Y$_2$Te$_3$ (space group Fddd, no. 70), gap: HSE06, wavelength: 589, thickness: 500 | an independent-particle absorption spectrum with spin-orbit coupling (r2SCAN, with HSE06's shift) | calculated height of the onset of absorption above the band gap with spin-orbit coupling: 1.01 eV | refractive index at 589 nm with spin-orbit coupling: 3.78 | birefringence at 589 nm with spin-orbit coupling: 0.020